Formula & Case & Theory & Remark & ⁶⁹Ga quadrupole coupling constant [MHz] \\
\hline
GaN (gallium(III) nitride) & interstitial tungsten atom (W_i), charge +2, spin 1, about Cs symmetry, nucleus: Ga with 4 N at 1.92 to 1.97 Å, 3.29 Å from the atom with the most spin, mean of 2 alike & DD-PBE0 on HSE06 geometries & the sign means little, as η is near 1 & 12.8 \\